We ran WC on Ca₂Co₄B₄ON (space group Cmmm, no. 65) (remark: doubtful: it includes the strain energy of another functional's geometry) and found that its energy of mixing ΔE_mix (reference states: CaCo₂B₂N and CaCo₂B₂O, both in space group I4/mmm) is -5.727 meV atom⁻¹.